Calculated properties

Q: What does DFT-r2SCAN give for Au diffusion along the coincidence interface of Rh(111) with Al-terminated α-Al2O3(0001) (matched at 3:1 surface cells, rotated by 30°, Al2O3 strained by -2.2% and -2.2%) (remark: this method missed its lab check; an idealized interface; the cell's two interfaces act on each other across the thin layer)?
A: The segregation energy referenced to the solute's lowest-energy site in bulk Rh (negative values favor segregation) is -0.25 eV.